Calculated properties

c-silicon, Si-Bi pair (Siᵢ–Bi_Si), overall spin moment 0 μB when the defect charge is +1, 1 μB when it is 0, metastable arrangement when it is +1; r²SCAN (remark: it has rearranged away from the named sites; such values missed their lab check); lattice relaxation energy in charge state +1, starting from the relaxed structure of charge state 0: 0.03 eV; Huang–Rhys factor for lattice relaxation after the charge-state change 0 → +1, evaluated in charge state +1: 2.8; effective phonon energy ħΩ in charge state +1, along the +1/0 configuration coordinate: 11 meV; lattice relaxation energy in charge state 0, starting from the relaxed structure of charge state +1: 0.03 eV; Huang–Rhys factor for lattice relaxation after the charge-state change +1 → 0, evaluated in charge state 0: 2.9; effective phonon energy ħΩ in charge state 0, along the +1/0 configuration coordinate: 12 meV
the aqueous equilibrium [Zr(C2H3O2)(OH)(H2O)5]²⁺ + C2H4O2 ⇌ [Zr(C2H3O2)2(H2O)4]²⁺ + 2 H2O, ligand, in any protonation state: acetate; DLPNO-CCSD(T)/CBS//B3LYP-D4 plus ωB97M-V/SMD solvation with no outer waters (remark: not checked against measurements, and ωB97M-V/SMD's mean absolute error on binding constants is 9.3 log units); log Keq at 25 °C: 2.8